First-principles data

Formula & Case & Method & Result \\
\hline
gaseous P(OEt)3 & - & PBE0-D3(BJ) & shortest centre–ligand P–O bond length 1.609 angstrom; longest P–O distance from central atom to ligand 1.642 angstrom; q_IAO of the central P 1.24 e; net Bader charge on the P center 2.30 e \\
gaseous P(OH)2 & name: dihydroxophosphorus & ωB97X-D3(BJ) & minimum P–O distance between central atom and ligand 1.627 angstrom; center-to-ligand d_max(P–O) 1.654 angstrom; O–P–O interatomic angle 98 ° \\